DFT results

- a free-standing (100) film of 6 cation layers cut from antipolar orthorhombic (Pbca) ZrO2, indexed on a 10.1 × 5.3 × 5.1 Å cell, with 1 × (O replaced by NH) on each face per 27 Å² cell: r2SCAN+rVV10 (remark: not checked against measurements) cation layer 1–2 spacing (surface layer = 1, avg. of both sides) 2.534 Å, cation layer 2–3 spacing (surface layer = 1, avg. of both sides) 2.705 Å, cation layer 3–4 spacing (surface layer = 1, avg. of both sides) 2.334 Å
- free-standing HfO$_2$ slab (parent phase: monoclinic P21/c, orientation: (001), cation layers: 6), HF uptake: 2 per 26 Å² per face: r2SCAN+rVV10 (remark: not checked against measurements; sensitive to the arrangement of H) d_1,2 (cation layers numbered from the higher-E$_{vac}$ surface) 2.610 Å, d_2,3 (cation layers numbered from the higher-E$_{vac}$ surface) 2.593 Å, d_3,4 (cation layers numbered from the higher-E$_{vac}$ surface) 2.591 Å, d_4,5 (cation layers numbered from the higher-E$_{vac}$ surface) 2.585 Å, d_5,6 (cation layers numbered from the higher-E$_{vac}$ surface) 2.615 Å